the Bethe-Salpeter equation (on r2SCAN's bands) gives CsHSO4 (space group P2_1) (gap: HSE06) a lowest singlet exciton binding energy from the Bethe–Salpeter equation of 1.480 eV and an E(S1) − E(T1) of 336.2 meV.
the Bethe-Salpeter equation (on r2SCAN's bands) gives Li3NbO4 (space group P-43m) (gap: G0W0) a lowest singlet exciton binding energy from the Bethe–Salpeter equation of 2.481 eV, an energy offset ΔE of the lowest optically bright exciton from the lowest singlet state of 158 meV, a total oscillator strength per unit volume of the lowest-energy bright exciton of 0.30 per nm³, a polarization-maximized oscillator strength of the lowest bright excitonic transition of 0.3 per nm³ and an E(S1) − E(T1) of 413.9 meV.
the Bethe-Salpeter equation (on r2SCAN's bands) gives Ca(HSO4)2·H2O (space group C2) a lowest singlet exciton binding energy from the Bethe–Salpeter equation of 1.547 eV, an offset above S1 of the lowest singlet exciton that is not optically dark of 0.000 meV and an E(S1) − E(T1) of 347.7 meV.
the Bethe-Salpeter equation (on r2SCAN's bands) predicts that scheelite-type HfGeO4 has a lowest singlet exciton binding energy from the Bethe–Salpeter equation of 0.612 eV, an energy offset ΔE of the lowest optically bright exciton from the lowest singlet state of 0.000 meV, an offset above S1 of the lowest singlet exciton that is not optically dark of 0.000 meV, a total oscillator strength per unit volume of the lowest-energy bright exciton of 1.47 per nm³, a polarization-maximized oscillator strength of the lowest bright excitonic transition of 2.2 per nm³ and an E(S1) − E(T1) of 89.2 meV.
the Bethe-Salpeter equation (on r2SCAN's bands) gives CdBr2 (space group P-3m1) a lowest singlet exciton binding energy from the Bethe–Salpeter equation of 0.469 eV, an energy offset ΔE of the lowest optically bright exciton from the lowest singlet state of 328 meV, an offset above S1 of the lowest singlet exciton that is not optically dark of 328 meV and an E(S1) − E(T1) of 146.8 meV.
the Bethe-Salpeter equation (on r2SCAN's bands) predicts that cubic Cs2TiI6 (gap: HSE06) has a lowest singlet exciton binding energy from the Bethe–Salpeter equation of 0.725 eV, an energy offset ΔE of the lowest optically bright exciton from the lowest singlet state of 337 meV, a total oscillator strength per unit volume of the lowest-energy bright exciton of 0.74 per nm³, a polarization-maximized oscillator strength of the lowest bright excitonic transition of 1.1 per nm³ and an E(S1) − E(T1) of 107.9 meV.
the Bethe-Salpeter equation (on r2SCAN's bands) gives LiBePO4 (space group I-4) a lowest singlet exciton binding energy from the Bethe–Salpeter equation of 1.537 eV, an energy offset ΔE of the lowest optically bright exciton from the lowest singlet state of 0.000 meV, an offset above S1 of the lowest singlet exciton that is not optically dark of 0.000 meV, a total oscillator strength per unit volume of the lowest-energy bright exciton of 0.66 per nm³, a polarization-maximized oscillator strength of the lowest bright excitonic transition of 1.0 per nm³ and an E(S1) − E(T1) of 354.0 meV.
the Bethe-Salpeter equation (on r2SCAN's bands) predicts that Th2GeO6 (space group Ccce) has a lowest singlet exciton binding energy from the Bethe–Salpeter equation of 0.674 eV, an energy offset ΔE of the lowest optically bright exciton from the lowest singlet state of 85 meV, an offset above S1 of the lowest singlet exciton that is not optically dark of 75 meV, a total oscillator strength per unit volume of the lowest-energy bright exciton of 0.11 per nm³, a polarization-maximized oscillator strength of the lowest bright excitonic transition of 0.3 per nm³ and an E(S1) − E(T1) of 93.2 meV.
the Bethe-Salpeter equation (on r2SCAN's bands) predicts that Cs2ZrF6 (space group P6_3mc) (gap: HSE06) has a lowest singlet exciton binding energy from the Bethe–Salpeter equation of 3.641 eV, an energy offset ΔE of the lowest optically bright exciton from the lowest singlet state of 299 meV, a total oscillator strength per unit volume of the lowest-energy bright exciton of 0.13 per nm³, a polarization-maximized oscillator strength of the lowest bright excitonic transition of 0.2 per nm³ and an E(S1) − E(T1) of 299.4 meV.
the Bethe-Salpeter equation (on r2SCAN's bands) predicts that KHSO4 (space group P21) (gap: HSE06) has a lowest singlet exciton binding energy from the Bethe–Salpeter equation of 1.572 eV and an E(S1) − E(T1) of 332.2 meV.
the Bethe-Salpeter equation (on r2SCAN's bands) gives (H3O)2NaAl3F12 (space group R-3m) (gap: G0W0) a lowest singlet exciton binding energy from the Bethe–Salpeter equation of 1.953 eV, an energy offset ΔE of the lowest optically bright exciton from the lowest singlet state of 134 meV, an offset above S1 of the lowest singlet exciton that is not optically dark of 134 meV, a total oscillator strength per unit volume of the lowest-energy bright exciton of 0.85 per nm³, a polarization-maximized oscillator strength of the lowest bright excitonic transition of 2.5 per nm³ and an E(S1) − E(T1) of 356.7 meV.
the Bethe-Salpeter equation (on r2SCAN's bands) gives LiBPO4F (space group Cc) (gap: HSE06) a lowest singlet exciton binding energy from the Bethe–Salpeter equation of 1.581 eV, an energy offset ΔE of the lowest optically bright exciton from the lowest singlet state of 123 meV, a total oscillator strength per unit volume of the lowest-energy bright exciton of 0.36 per nm³, a polarization-maximized oscillator strength of the lowest bright excitonic transition of 1.1 per nm³ and an E(S1) − E(T1) of 346.5 meV.
the Bethe-Salpeter equation (on r2SCAN's bands) gives CsPF6 (space group Pa-3) a lowest singlet exciton binding energy from the Bethe–Salpeter equation of 2.310 eV, an energy offset ΔE of the lowest optically bright exciton from the lowest singlet state of 957 meV, an offset above S1 of the lowest singlet exciton that is not optically dark of 922 meV and an E(S1) − E(T1) of 293.8 meV.
the Bethe-Salpeter equation (on r2SCAN's bands) gives PbS2O7 (space group P-1) (gap: HSE06) a lowest singlet exciton binding energy from the Bethe–Salpeter equation of 1.007 eV, an energy offset ΔE of the lowest optically bright exciton from the lowest singlet state of 0.000 meV, a total oscillator strength per unit volume of the lowest-energy bright exciton of 0.16 per nm³, a polarization-maximized oscillator strength of the lowest bright excitonic transition of 0.5 per nm³ and an E(S1) − E(T1) of 200.9 meV.
the Bethe-Salpeter equation (on r2SCAN's bands) gives Ba2Lu2O5 (space group Pbam) a lowest singlet exciton binding energy from the Bethe–Salpeter equation of 0.609 eV, an energy offset ΔE of the lowest optically bright exciton from the lowest singlet state of 250 meV, an offset above S1 of the lowest singlet exciton that is not optically dark of 27 meV, a total oscillator strength per unit volume of the lowest-energy bright exciton of 0.20 per nm³, a polarization-maximized oscillator strength of the lowest bright excitonic transition of 0.6 per nm³ and an E(S1) − E(T1) of 24.3 meV.
the Bethe-Salpeter equation (on r2SCAN's bands) predicts that Rb2TlAlF6 (space group F-43m) has a lowest singlet exciton binding energy from the Bethe–Salpeter equation of 1.757 eV, an energy offset ΔE of the lowest optically bright exciton from the lowest singlet state of 0.000 meV, a total oscillator strength per unit volume of the lowest-energy bright exciton of 14.15 per nm³, a polarization-maximized oscillator strength of the lowest bright excitonic transition of 14.1 per nm³ and an E(S1) − E(T1) of 1164.4 meV.
the Bethe-Salpeter equation (on r2SCAN's bands) gives rock-salt LiCl (space group Fm-3m) a lowest singlet exciton binding energy from the Bethe–Salpeter equation of 1.067 eV, an energy offset ΔE of the lowest optically bright exciton from the lowest singlet state of 0.000 meV, an offset above S1 of the lowest singlet exciton that is not optically dark of 0.000 meV, a total oscillator strength per unit volume of the lowest-energy bright exciton of 43.42 per nm³, a polarization-maximized oscillator strength of the lowest bright excitonic transition of 43.4 per nm³ and an E(S1) − E(T1) of 234.4 meV.
the Bethe-Salpeter equation (on r2SCAN's bands) predicts that baryte (BaSO4) has a lowest singlet exciton binding energy from the Bethe–Salpeter equation of 1.245 eV, an energy offset ΔE of the lowest optically bright exciton from the lowest singlet state of 23 meV, an offset above S1 of the lowest singlet exciton that is not optically dark of 23 meV, a total oscillator strength per unit volume of the lowest-energy bright exciton of 0.44 per nm³ and a polarization-maximized oscillator strength of the lowest bright excitonic transition of 1.3 per nm³.
the Bethe-Salpeter equation (on r2SCAN's bands) predicts that Ba4Cd3O4S3 (space group P6_3mc) (gap: HSE06) has a lowest singlet exciton binding energy from the Bethe–Salpeter equation of 0.176 eV, an energy offset ΔE of the lowest optically bright exciton from the lowest singlet state of 0.000 meV, an offset above S1 of the lowest singlet exciton that is not optically dark of 0.000 meV and an E(S1) − E(T1) of 23.2 meV.
the Bethe-Salpeter equation (on r2SCAN's bands) gives V2MoO6F4 (space group P2_1) a lowest singlet exciton binding energy from the Bethe–Salpeter equation of 1.578 eV and an E(S1) − E(T1) of 132.9 meV.
the Bethe-Salpeter equation (on r2SCAN's bands) predicts that P2TeO7 (space group Cc) (gap: HSE06) has a lowest singlet exciton binding energy from the Bethe–Salpeter equation of 1.033 eV, an energy offset ΔE of the lowest optically bright exciton from the lowest singlet state of 0.000 meV, a total oscillator strength per unit volume of the lowest-energy bright exciton of 0.43 per nm³, a polarization-maximized oscillator strength of the lowest bright excitonic transition of 1.3 per nm³ and an E(S1) − E(T1) of 1024.4 meV.
the Bethe-Salpeter equation (on r2SCAN's bands) predicts that Ca3In2Si3O12 (space group Ia-3d) has a lowest singlet exciton binding energy from the Bethe–Salpeter equation of 0.525 eV.
the Bethe-Salpeter equation (on r2SCAN's bands) gives BaBe2(BO3)2 (space group Fddd) a lowest singlet exciton binding energy from the Bethe–Salpeter equation of 1.304 eV, an offset above S1 of the lowest singlet exciton that is not optically dark of 196 meV and an E(S1) − E(T1) of 191.4 meV.
the Bethe-Salpeter equation (on r2SCAN's bands) gives CsBeF3 (space group Cmc2_1) a lowest singlet exciton binding energy from the Bethe–Salpeter equation of 1.632 eV, an energy offset ΔE of the lowest optically bright exciton from the lowest singlet state of 0.000 meV, a total oscillator strength per unit volume of the lowest-energy bright exciton of 0.52 per nm³, a polarization-maximized oscillator strength of the lowest bright excitonic transition of 1.6 per nm³ and an E(S1) − E(T1) of 142.0 meV.